Formula & Space group & System & Method & Remark & Density of states N(E) averaged over approximately EF ± 0.4 eV [states/eV per atom] \\
\hline
monoclinic Ga2Al2N2AsP & #3 & Sb_P, substituted fraction x = 1/4 & DFT-r2SCAN & doubtful & 0.089 \\